Simulation summary

[r2SCAN+rVV10] InGeTe2 [R-3m, No. 166]: formation enthalpy = -0.19 eV per atom
[r²SCAN] Li2In3Ge3 [P3m1, No. 156]: net magnetization = 0.00 Bohr magnetons per atom
[HSE06] Ag2HgSnTe2Se2 [C2, No. 5]: calculated bandgap energy = 0.45 eV
[r²SCAN] Ti4V5MnFe14Si8 [F-43m, No. 216]: average volume per atom = 11.3 Å3/atom
[a fit to the RPA's screening (on r2SCAN's bands)] KBaHfTaO6 [F-43m, No. 216]: inverse screening radius = 1.42 Å⁻¹
[r²SCAN] Cu3In2AlO6 [C2/m, No. 12]: bulk modulus B = 155 GPa
[AMSET without the carriers' screening of phonons (r2SCAN's bands fitted to HSE06's, with spin-orbit coupling)] ZrRuOsSi [P4/nmm, No. 129], temperature: 300, bands: hse06, carriers: holes, doping: 19: Seebeck coefficient calculated with AMSET at 300 K and a hole concentration of 10¹⁹ cm⁻³ = 131 μV/K
[r²SCAN] TaBP2O9 [I-4c2, No. 120], (1 1 1) facet (remark: may be polar): E_surf = 1.54 J/m^2